{"compound": "tetragonal CaZrAs", "space_group": "#129", "method": "r²SCAN", "dip position in the reflection spectrum [nm]": 550, "reflectance at the local minimum of the reflection spectrum [%]": 30}
{"compound": "tetragonal SrAg2As2", "space_group": "#139", "method": "r²SCAN", "bare plasma frequency ωpl [eV]": 3.03, "√⟨v_F²⟩ [×10⁵ m/s]": 4.66, "ρλ [×10⁻¹⁶ Ω m²]": 28.0, "plasma frequency along the direction where it is lowest [eV]": 3.03, "max. plasma freq. [eV]": 3.04, "ρ × λ (best axis) [×10⁻¹⁶ Ω m²]": 24.5}